Formula, Symmetry, Theory, Volume [Å³ per atom]
ordered Ba0.5Sr0.5TiO3, R3m, DFT-r2SCAN, 12.5